- Ge (germanium) (space group Fd-3m), brittle cleavage along a (111) sheet of P solutes occupying Ge lattice sites, P areal density 1.79 nm⁻², i.e. 1 per 4 in-plane primitive cells, uncharged cell, interlayer spacing 2.46 Å at the cut: DFT-r2SCAN traction (at a rigid opening of 0.25 Å) 11.4 GPa, traction (at a rigid opening of 0.45 Å) 14.5 GPa, traction (at a rigid opening of 0.53 Å) 14.3 GPa, traction (at a rigid opening of 0.65 Å) 14.4 GPa, traction (at a rigid opening of 0.9 Å) 12.8 GPa, traction (at a rigid opening of 1.4 Å) 8.23 GPa
- surface reaction SiH₂Cl₂_ad → SiHCl₂_ad + H_ad on Si-terminated WSi₂(112) (tetragonal phase) in the presence of 8.0 coadsorbed Cl per nm², supercell area of 1.24 nm²: rev-vdW-DF2 (remark: this method missed its lab check on clean surfaces' barriers; the layer has a lower arrangement that the search missed; the surface itself rearranges; counts from the reactant's rearranged layer; the top may be too high, as its layer is in a higher form than the reactant's; may include a further rebuilding of the surface) energy of the transition state relative to the gas-phase reactant 1.83 eV, energy of the transition state less that on the clean surface, both relative to the gas 1.96 eV
- pristine m-ZrO₂(001), ordered monolayer of the sulfonic acid C10H5F17O3S (R-SO3H → RSO3* + H*, R = 1H,1H,2H,2H-perfluorodecyl, H* on a surface anion), 2-molecule cell, 2.48 molecules/nm²: r2SCAN+rVV10 on rev-vdW-DF2 geometries (remark: this kind of calculation missed its lab check; such changes were mostly too negative; the surface may rebuild to a lower form; includes a rearrangement of the surface) change in work function on coating (the step in the vacuum level, with no band bending) -0.20 eV
- HfZrO4 (space group Pc), Al on Hf's site next to Ga on Hf's site, polar orthorhombic phase, Hf and Zr in alternate (001) planes, charge -2, atom: Al with 6 O at 1.86 to 2.16 Å, part of the defect: r2SCAN ΔSCF (remark: such values missed their lab check, which had only other elements) core-level Al 2p binding-energy shift (relative to Al on Hf's site at charge -1) -0.52 eV, initial-state part of the Al 2p shift (relative to Al on Hf's site at charge -1) -0.55 eV, final-state (screening) part of the Al 2p shift (relative to Al on Hf's site at charge -1) 0.03 eV
- reaction CoCp(CO)2* → Co(CO)2* + (Cp)* on Si-terminated CoSi2(111) precovered with 3.4 (Cp) per nm², supercell area of 1.49 nm²: harmonic transition-state theory on rev-vdW-DF2 (remark: this method missed its lab check on clean surfaces' barriers; the barrier may be far too high, as the path may not begin at the reactant's lowest pose; the layer rearranges into a higher form than its reference, and a lower one may exist; the search may have missed a lower arrangement of the layer; DFT didn't follow the whole path; may be too fast, as any rise to the separated fragments isn't counted) log10 of the forward rate constant in s⁻¹ (200 °C) -8.2, log10 of the forward rate constant in s⁻¹ (300 °C) -4.7, log10 of the forward rate constant in s⁻¹ (400 °C) -2.2, log10 of the reaction probability per collision from the gas (300 °C, if the layer doesn't block it) -16.7
- Ag (silver) (space group Fm-3m), isolated 0.71 nm thick (111) slab, 3-atomic-layer slab, ordered H adsorption on the top side at a coverage of 6.9 × 10¹⁴ atoms/cm², conduction along [10-1] at 300 K: DFT-r2SCAN (remark: not checked against measurements; the adsorbed layer is unstable against desorbing as molecules) ballistic conductance per width 4.68 G₀/nm, ballistic conductance per cross-sectional area 0.510 ×10¹⁵ S/m², ratio to the bulk's ballistic conductance per area 0.562, ratio to the bulk's conductivity (at the same constant relaxation time) 0.398, ratio to the clean film's ballistic conductance (along the same crystal direction) 0.533
- 4H-silicon carbide, boron substitutional on silicon paired with a fluorine interstitial defect (B_{Si}–Fᵢ), 4H polytype, charge -1, spin 1/2, on the quasi-cubic site of Si, about C1 symmetry, nucleus: C with 3 Si at 1.80 to 1.83 Å and 1 F at 1.90 Å, with the most spin: PBEsol on HSE06 geometries (remark: this charge is never the stable one) isotropic ¹³C hyperfine coupling a 57.7 MHz, axial ¹³C hyperfine coupling b (A∥ = a + 2b) 50.1 MHz, net spin on the atom (in its Voronoi cell) 0.525 electrons
- gaseous BMe2(CH2Ph), name: (benzyl)dimethylborane: ωB97M-V//ωB97X-D3(BJ) (remark: the ion is at best metastable) C 2p share of the extra electron's orbital in the rearranged anion 77 %, B 2p share of the extra electron's orbital in the rearranged anion 11 %, share of the extra electron's orbital in the rearranged anion that lies outside the free atoms' occupied shells 6 %, root-mean-square radius of the extra electron's orbital in the rearranged anion 2.4 Å
- bixbyite In2O3 (space group Ia-3), N on O's site next to Zn on In's site, charge +3, spin 1/2, on the In site with 6 O at a mean 2.19 Å, about C1 symmetry, nucleus: In with 6 O at 2.11 to 2.29 Å, 3.1 Å from the atom with the most spin: r2SCAN on HSE06 geometries (remark: the isotropic part lacks core polarization) isotropic ¹¹⁵In hyperfine coupling a 103 MHz, axial ¹¹⁵In hyperfine coupling b (A∥ = a + 2b) 6.20 MHz
- elementary step N₂O* → N₂* + O* on PF₃-covered Ir(111) with 2.9 preadsorbed PF₃ per nm², supercell area of 1.03 nm²: RPBE//rev-vdW-DF2 (remark: the reactant is unbound in this method, so this means little) activation barrier from the adsorbed reactant 0.17 eV
- a-GaZnO (Ga:Zn = 5:1), O atom (bonded to 2 Ga and 1 Zn at 1.85 to 1.92 Å), melt-quench model no. 4, without defects: HSE06 on r2SCAN geometries (remark: such values missed their lab check; a learned potential made the glass) quadrupole coupling C_Q of ¹⁷O 4.91 MHz
- gaseous CI, name: iodomethylidyne radical: G0W0@ωB97X-D3(BJ)//ωB97X-D3(BJ) (remark: not checked against measurements) binding energy of occupied level 7 (counted from the highest, with levels of like energy grouped) 17.3 eV, binding energy of occupied level 8 (counted from the highest, with levels of like energy grouped) 18.3 eV, binding energy of occupied level 9 (counted from the highest, with levels of like energy grouped) 23.3 eV, binding energy of occupied level 10 (counted from the highest, with levels of like energy grouped) 23.7 eV
- amorphous ZnSnO₃ network, reaction Sn-O + HF → Sn-F + H-O of one molecule with one Sn-O bond, single 2.05 Å bond picked for low TS energy, attacked Sn 6-fold coordinated by O, leaving O 3-fold coordinated by Sn with its other bonds at 109° and 144° to this one: PBE0-D3(BJ) on r2SCAN+rVV10 geometries (remark: barely checked against measurements; a learned potential made the glass; probably about 0.2 eV too low, to judge by coupled cluster on molecules; the search is unsure in glasses with a metal; the attacked bond doesn't fully break) activation barrier (from the molecule's lowest state beside the bond) 0.30 eV
- amorphous In-Ga-Zn-O (In:Ga:Zn = 5:1:3), O atom (of a hydroxyl; neighbours In at 2.19 Å (which has 6 O), In at 2.32 Å (5 O), In at 2.41 Å (6 O); H at 0.985 Å; 0.98 Å from the defect) at two interstitial H from a split H2 (charge 0; as one H on metal and a hydroxyl; the metals nearest to either H are Zn at 1.7 Å, Zn at 2.0 Å, In at 2.5 Å, In at 2.6 Å and In at 2.6 Å): LAK on r2SCAN geometries (remark: such values missed their lab check; a learned potential made the glass) quadrupole coupling C_Q of ¹⁷O -5.20 MHz, field-gradient asymmetry η 0.34
- clean Si(001)-2×1, band of the Si-Ge stretch of GeH3 bonded to Si (mixed with the motion of the slab's own bonds; one mode per cell) at the reacting site after the step GeH4(g) → GeH3* + H* (at the two atoms of one dimer (bare Si and bare Sn)), 2.4 nm² cell: DFT-PBEsol (remark: the product may have lower forms; less sure, as it couples to atoms that were held) harmonic wavenumber 395 cm-1
- B interstitial close to the Si(001)/Si₄O₅N₂ interface, 0.5 Å into the amorphous Si4O5N2 from interface 2, bonded to 1 O + 2 Si at charge +1, bonded to 1 N + 1 O + 1 Si at charge -1: DFT-HSE06 (remark: one site in one model; one charge is only metastable; its depth differs with its charge; this method missed its lab check) transition level above valence band of Si (+1/0) 1.27 eV, transition level below conduction band of Si (+1/0) -0.14 eV, transition level above valence band of amorphous Si4O5N2 (+1/0) 3.49 eV, transition level below conduction band of amorphous Si4O5N2 (+1/0) 2.51 eV
- MgZnO2 (Pmc21) with W on 3.12% of the Mg sites (6.6×10²⁰ cm⁻³), ordered alloy, periodic array of neutral dopants, at the undoped r2SCAN lattice, site symmetry m, no spin-orbit coupling: TASK on r2SCAN geometries (remark: not checked against measurements; another form is close in energy, and other methods may prefer it) magnetic moment per dopant 2.83 μB, magnetic moment on W 2.00 μB, magnetic moment on W's neighbors 0.18 μB
- a-InGaO (In:Ga = 1:2), Ga atom (bonded to 4 O; 3.32 Å from the defect) at an O vacancy holding two H (charge +2; as one H on metal and a hydroxyl; the missing O was bonded to 3 Ga; nearest metals Ga at 1.8 Å, Ga at 2.3 Å, Ga at 2.7 Å, Ga at 3.0 Å and Ga at 3.0 Å): LAK on r2SCAN geometries (remark: such values missed their lab check; a learned potential made the glass) quadrupole coupling C_Q of ⁷¹Ga -13.3 MHz
- H interstitial close to the Si(001)/Al₂O₃ interface, 0.1 Å into the Si from interface 1, the upper (001) face of Si against Al2O3, bonded to 1 O at charge +1, bonded to 1 Si at charge -1: TASK (remark: one site in one model; the same calculation in HSE06 missed its lab check) effective correlation energy U (charge 0) 0.22 eV
- initially clean Rh(100) after adsorption of 3.5 Br atoms per nm², 1.15 nm² supercell: r2SCAN+rVV10 (remark: its electronic state is in doubt; this method missed its lab check on level shifts) work function 4.69 eV, change in work function from the unmodified surface -0.52 eV
- α-quartz SiO₂(0001) with 9.7 geminal silanols per nm² plus 2.8 HF per nm², one impact of a neutral 25 eV Ar atom, θi = 0°, aimed at a spot 0.1 Å from the highest-lying Si atom, trajectory line 1.57 Å from H lying 1.6 Å above the top and 1.78 Å from O lying 1.6 Å above the top, T = 0 K, depth counted down from the host's highest atom, negative above it: r2SCAN molecular dynamics (remark: the total energy wasn't well conserved; one trajectory, not a mean) kinetic energy of the projectile (at 37.1 fs) 10.23 eV, kinetic energy of the projectile (at 40.1 fs) 7.07 eV, kinetic energy of the projectile (at 99.8 fs) 1.19 eV, kinetic energy of the projectile (at 196.9 fs) 0.82 eV, kinetic energy of the projectile (at 258.3 fs) 0.82 eV, kinetic energy of the projectile (at 351.9 fs) 0.79 eV
- fluorinated monoclinic HfO2(-111), with 18.3 F per nm², ligand transfer F* + Ga(CH3)3 → CH3* + GaF(CH3)2, which hands CH3 to a top Hf atom (originally bonded to 5 F and 3 O), 1.31 nm² cell: ωB97M-V//r2SCAN+rVV10 (remark: not checked against measurements; the starting site has a lower form; the surface is metastable, as it has a lower form) energy of the most strongly bound state found (relative to the separated reactants) -0.96 eV, reaction energy (from the most strongly bound state found to the separated products) 1.93 eV
- rhombohedral bismuth selenide (space group R-3m), rhenium substitutional on bismuth (ReBi): DD-RSH-CAM (remark: a further charge may be stable; this method missed its lab check) highest stable charge 1 e, lowest stable charge 0.00 e
- Mg at Hf's lattice site in an m-HfO₂(010) stack between TiN(001) electrodes, excess O 7.5 nm⁻², site in the monoclinic-phase HfO₂ film with 7 O bonds, 3.1 Å from the electrode's outermost plane at interface 1, 9.4×10¹³ cm⁻²: DFT-HSE06 (remark: one site in one model; includes a wider rearrangement of the stack; only its sign was checked against measurements) shift of the electron barrier (positive if the effective work function rises) 0.31 eV
- amorphous GeS₂ network, one CO2 molecule, lowest-energy site in one cell, centered 3.14 Å from the nearest atom of the pristine glass, shortest contact O–S 3.13 Å: rev-vdW-DF2 on r2SCAN+rVV10 geometries (remark: not checked against measurements; a learned potential made the glass) solution energy (from the free gas, negative if bound) -0.39 eV
- (0001) surface of β-Si₃N₄ bearing 6.0 NH₂ and 6.0 NH per square nanometer, band of the twist of NH2 bonded to Hf and N (mixed with the rock of NH2 bonded to Hf and N; bend of NH bonded to Hf and N; one mode per cell) at the reacting site after the step N-HfCl3* + N2H4 → N-HfCl2(NHNH2)* + HCl (earlier: HfCl4 binds at N-H and loses Cl as HCl), 1.5 nm² surface cell: DFT-PBEsol (remark: not checked against measurements; the product may have lower forms; rough, from few k-points) infrared intensity (per cell, summed over both in-plane directions) 41 km/mol
- zincblende Si₀.₅Ge₀.₅ (space group F-43m), zinc substitutional on silicon (ZnSi), an ordered alloy, charge -1, spin 1/2, about Cs symmetry, nucleus: Ge with 3 Si at 2.38 to 2.41 Å and 1 Zn at 2.39 Å, 3.93 Å from the atom with the most spin, mean of 2 alike: DFT-HSE06 (remark: probably depends on the cell's size; the isotropic part lacks core polarization) isotropic ⁷³Ge hyperfine coupling a -3.91 MHz, axial ⁷³Ge hyperfine coupling b (A∥ = a + 2b) -1.83 MHz
- a-InZnO (In:Zn = 2:1), In atom (bonded to 5 O at 2.11 to 2.16 Å), melt-quench model no. 5, without defects: HSE06 on r2SCAN geometries (remark: such values missed their lab check, which had only other elements; a learned potential made the glass) quadrupole coupling C_Q of ¹¹⁵In -190 MHz
- a-GaZnO (Ga:Zn = 1:1), O atom (bonded to 2 Ga and 1 Zn; 3.46 Å from the defect) at interstitial H (charge +1; as a hydroxyl; nearest metals Zn at 2.2 Å, Zn at 2.5 Å, Ga at 2.7 Å, Zn at 2.7 Å and Ga at 2.8 Å): DFT-r2SCAN (remark: such values missed their lab check; a learned potential made the glass; includes a lasting rearrangement of the glass) quadrupole coupling C_Q of ¹⁷O 5.56 MHz, field-gradient asymmetry η 0.48
- fluorinated bixbyite Y2O3(111), with 3.1 F per nm², ligand transfer F* + AlCl(CH3)2 → CH3* + AlFCl(CH3), which hands CH3 to a top Y atom (originally bonded to 3 O and 3 F), 1.94 nm² cell: r2SCAN+rVV10 (remark: the ligand ends on another atom) zero-point correction to the reaction energy (from the separated reactants to the separated products) -0.04 eV
- gas-phase ligand exchange Cu(acac)2 + SiH(CH3)3 → CuH(acac) + Si(CH3)3(OC(CH3)(CHC(CH3)(O))), acac: acetylacetonate: transition-state theory with Eckart tunneling on ωB97M-V//ωB97X-D3(BJ) (remark: not checked against measurements) log10 of the reaction probability per collision (100 °C, high-pressure limit) -18.3, log10 of the reaction probability per collision (200 °C, high-pressure limit) -15.8, log10 of the reaction probability per collision (300 °C, high-pressure limit) -14.1, log10 of the reaction probability per collision (400 °C, high-pressure limit) -12.8
- vapor-phase conversion of SiH(CH₃)₃ and GeH₄ into SiH₂(CH₃)₂ and GeH₃CH₃ by exchange of ligands: ωB97X-D3(BJ) reaction entropy at 298 K and 1 bar 18.0 J/(mol K), zero-point contribution to the reaction enthalpy 2.8 kJ/mol